Calculated properties

| crystal | system | theory | result |
|---|---|---|---|
| otherwise H-covered Si(001)-2×1 with unrebonded SB steps | reaction PH3(g) → PH2* + H* (dissociative adsorption) at two neighbouring atoms of a step's edge (bare Si and bare Si), 4.73 nm² cell | r2SCAN+rVV10 | R(P-Si) in the transition-state geometry, new bond 2.26 angstrom; R(H-Si) in the transition-state geometry, new bond 2.05 angstrom; d(P–H) at the TS (bond cleaved) 1.57 angstrom; lower bound on the imaginary frequency of the transition state 334 cm-1 |
| hydrogen-terminated Si(001)-2×1 surface with one germanium atom just beneath the reaction site | reaction PH3(g) + H* → PH2* + H2(g) (exchange with a surface group; the two bonds swap partners) at a surface Si atom, surface supercell of 2.36 nm² | r2SCAN+rVV10 | R(P-Si) in the transition-state geometry, new bond 2.32 angstrom; R(H-H) in the transition-state geometry, new bond 1.28 angstrom; d(P–H) at the TS (bond cleaved) 1.53 angstrom; d(Si–H) at the TS (bond cleaved) 1.80 angstrom; lower bound on the imaginary frequency of the transition state 1367 cm-1 |
| clean Si(001)-(2×1) | reaction PH3(g) → PH2* + H* (dissociative adsorption; PH2 goes to the Si atom and H to the Sn atom) at the two atoms of one dimer (bare Si and bare Sn), surface supercell of 2.36 nm² | r2SCAN+rVV10 | R(P-Si) in the transition-state geometry, new bond 2.27 angstrom; R(H-Sn) in the transition-state geometry, new bond 2.04 angstrom; d(P–H) at the TS (bond cleaved) 1.71 angstrom; lower bound on the imaginary frequency of the transition state 845 cm-1 |